DFT results

Crystal; Space group; Case; Theory; Mass-weighted displacement ΔQ between the charge states (0/-1) [amu^½ Å]; Largest displacement of an atom between the charge states (0/-1) [Å]
4H-SiC; P63mc; Si on C's site next to a vacancy of C, on the hexagonal site of C and the quasi-cubic site of C, net spin 0 μB at charge 0 and 1 μB at charge -1; HISS; 1.63; 0.14
wurtzite GaN; P63mc; Al on Ga's site next to Zn on Ga's site, net spin 1 μB at charge 0 and 0 μB at charge -1; DD-r²SCAN; 2.04; 0.19